DFT results

crystal & space group & functional & result \\
\hline
trigonal Ca2Zn6Sn & P-3m1 & DFT-r2SCAN & mean Bader basin volume (Ca) 14.6 Å³; mean Bader basin volume (Zn) 19.0 Å³; mean Bader basin volume (Sn) 31.1 Å³ \\
Ca2LaIn9 & P4/mmm & DFT-r2SCAN & mean Bader basin volume (Ca) 14.5 Å³; mean Bader basin volume (La) 23.8 Å³; mean Bader basin volume (In) 29.0 Å³ \\
K3NaAg2P2 & Pm & r2SCAN+rVV10 & mean Bader basin volume (K) 21.6 Å³; mean Bader basin volume (Na) 11.8 Å³; mean Bader basin volume (Ag) 28.4 Å³; mean Bader basin volume (P) 37.7 Å³ \\
BaAgGa & P213 & DFT-r2SCAN & mean Bader basin volume (Ba) 30.7 Å³; mean Bader basin volume (Ag) 29.8 Å³; mean Bader basin volume (Ga) 26.5 Å³ \\
tetragonal Rh3AuAl4 & P4/mmm & DFT-r2SCAN & mean Bader basin volume (Rh) 22.0 Å³; mean Bader basin volume (Au) 23.4 Å³; mean Bader basin volume (Al) 5.5 Å³ \\
cubic DySe & Fm-3m & DFT-r2SCAN & mean Bader basin volume (Dy) 17.2 Å³; mean Bader basin volume (Se) 29.9 Å³ \\
triclinic CaAsO3 & P-1 & DFT-r2SCAN & mean Bader basin volume (Ca) 12.3 Å³; mean Bader basin volume (As) 12.6 Å³; mean Bader basin volume (O) 15.8 Å³ \\
tetragonal La2Cu4GaSi3 & P-4m2 & DFT-r2SCAN & mean Bader basin volume (La) 20.7 Å³; mean Bader basin volume (Cu) 15.0 Å³; mean Bader basin volume (Ga) 16.4 Å³; mean Bader basin volume (Si) 18.4 Å³ \\
trigonal PbMgNpO6 & P-31c & DFT-r2SCAN & mean Bader basin volume (Pb) 14.2 Å³; mean Bader basin volume (Mg) 4.6 Å³; mean Bader basin volume (Np) 13.9 Å³; mean Bader basin volume (O) 13.7 Å³ \\
BaSr3Mg4 & P4/mmm & DFT-r2SCAN & mean Bader basin volume (Ba) 36.1 Å³; mean Bader basin volume (Sr) 25.9 Å³; mean Bader basin volume (Mg) 47.8 Å³ \\
orthorhombic RuPtGaAl & Pmmm & DFT-r2SCAN & mean Bader basin volume (Ru) 18.7 Å³; mean Bader basin volume (Pt) 21.0 Å³; mean Bader basin volume (Ga) 10.6 Å³; mean Bader basin volume (Al) 4.9 Å³ \\
monoclinic K3GaO3 & C2/m & DFT-r2SCAN & mean Bader basin volume (K) 19.7 Å³; mean Bader basin volume (Ga) 9.8 Å³; mean Bader basin volume (O) 18.4 Å³ \\